## ZnN₆ (C2), Bi at the Zn position, 1 in 6
r2SCAN+D3(BJ)-ATM results
net spin magnetic moment per cell: 1 μB
maximum spin magnetic moment on a single atom: 0.220 μB

## Ga₆PSb₃As₂ (C2)
PBEsol results
compression modulus: 60 GPa

## ScHfPd6 (P63/mmc), Mn substituting for Sc, 1 in 4
HSE06 results
density of electronic states g(E) within roughly 0.4 eV on either side of the Fermi level: 0.254 states/eV per atom
spin polarisation near the Fermi level: 1.33 %
net spin magnetic moment per cell: 4.293 μB
maximum spin magnetic moment on a single atom: 4.509 μB

## In₄AlSb₅(100) surface (I-4m2), 9.1 Å film
BEEF-vdW results
computed band gap: 0.75 eV

## dinickel germanide (Ni₂Ge) (P6₃/mmc)
r2SCAN+rVV10 results
density of electronic states g(E) within roughly 0.4 eV on either side of the Fermi level: 0.541 states/eV per atom

## Al₇N₂As₅ (Cm), Si at the As position (site 3 of 3), 1 in 10
HSE06 results
remark: doubtful
net spin magnetic moment per cell: 0.000 μB
maximum spin magnetic moment on a single atom: 0.056 μB

## Cd₃ZnTe₂Se₂ (C2)
DSH results
computed band gap: 1.85 eV

## MnPt₄Ni₅ (P4/m)
r2SCAN results
average volume per atom: 12.9 Å^3/atom

## Sr₃Zn₃Ga(110) surface (P-1), 8.4 Å film
rev-vdW-DF2 results
WF: 2.62 eV

## CrCoGe (Cmcm)
r2SCAN results
lattice parameter a: 4.051 Å
b: 7.019 Å
c lattice constant: 5.312 Å
mass per unit volume: 8.072 g/cc
average nearest-neighbour interatomic distance: 2.445 Å
average distance from Cr to its 14 nearest neighbors: 2.685 Å

## CoNi₄Ag₃ (Cmmm)
PBEsol results
θD from the mean sound velocity: 353.2 K

## InGa₃N₂As₂ (R3m), O at the N position (next to 4 Ga), 25% O
PBEsol results
remark: doubtful
net spin magnetic moment per cell: 0.160 μB
maximum spin magnetic moment on a single atom: 0.041 μB

## D011 nickel trialuminide, Cd at the Al position (3-fold site), 1 in 24
r2SCAN results
density of electronic states g(E) within roughly 0.4 eV on either side of the Fermi level: 0.281 states/eV per atom

## B₄PAsBi₂ (R3m)
PET-OMAD-S (machine-learned potential) results
average volume per atom: 16.2 Å^3/atom

## Ba₂HgSb₂(100) surface (Cmc2₁), 9.7 Å film
PBEsol results
computed band gap: 0.89 eV

## BaAl₄ (I4/mmm), In at the Al position (5-fold site), under -1.5% of biaxial strain in the (001) plane, 1 in 20
PET-MAD-S 1.6 (machine-learned potential) results
energy of substitution: -0.10 eV

## MgV2O4 (I41/amd), Cd substituting for V, 1 in 8
PBEsol results
density of electronic states g(E) within roughly 0.4 eV on either side of the Fermi level: 0.580 states/eV per atom
spin polarisation near the Fermi level: 0.14 %
net spin magnetic moment per cell: 1.256 μB
maximum spin magnetic moment on a single atom: 1.314 μB

## MgSb2F8 (C2/m)
r2SCAN+D3(BJ) results
remark: doubtful
effective mass of electrons: 1.33 mₑ

## Sr₂CuSi₂O₇ (P-42₁m), N at the O position (site 1 of 3), 3.57% N
TPSSh results
remark: doubtful
computed widest band gap in the vicinity of the Fermi level: 2.116 eV

## Cs₂Na₃LiAs₂ (Pm)
r2SCAN results
lattice parameter a: 7.167 Å
b: 4.973 Å
c lattice constant: 7.250 Å

## Zn₅TeS₂Se₂ (P1)
optB88-vdW results
remark: doubtful: it includes the strain energy of another functional's geometry
ΔH_mix relative to Zn₅S₃Se₂ (C2) and Zn₅Te₃Se₂ (C2): 13.41 meV atom⁻¹

## CaRhNiSi₂ (I-4m2)
r2SCAN results
density of electronic states g(E) within roughly 0.2 eV on either side of the Fermi level: 0.544 states/eV per atom

## Zr₃Pt₂AuAl₃ (P31m), Fe at the Pt position, 1 in 6
optB88-vdW results
density of electronic states g(E) within roughly 0.4 eV on either side of the Fermi level: 0.500 states/eV per atom

## V3W (Fm-3m)
WC results
density of electronic states g(E) within roughly 0.2 eV on either side of the Fermi level: 1.403 states/eV per atom
mean magnitude of the group velocity on the Fermi surface: 4.266 10⁵ m/s